Formula  Space group  Method  Single-crystal elastic constant C44 [GPa]
Sr₂ZrTiO₆  P4/mmm  MACE-MPA-0 (machine-learned potential)  82.96